## SiH$_3$N(CH$_3$)$_2$ adsorbed on Si-terminated NbSi$_2$(10$\bar{1}$2) precovered with 9.1 Cl per nm², slab cell with a surface area of 1.53 nm²
rev-vdW-DF2 results
remark: the layer has a lower arrangement that the search missed; the search may have missed a lower arrangement of the layer; may include a further rebuilding of the surface; a rough estimate, and no saddle; the path's top lies elsewhere
ΔE$_{pen}$ of the molecule through the layer, relative to the free gas-phase molecule: 0.44 eV

## WO$_2$Cl$_2$ adsorbed on the I-precovered (5.6 nm⁻²), Si-terminated (112) surface of tetragonal WSi$_2$, slab cell with a surface area of 1.24 nm²
rev-vdW-DF2 results
remark: may include a further rebuilding of the surface; a rough estimate, and no saddle; the path's top lies elsewhere
ΔE$_{pen}$ of the molecule through the layer, relative to the free gas-phase molecule: 0.56 eV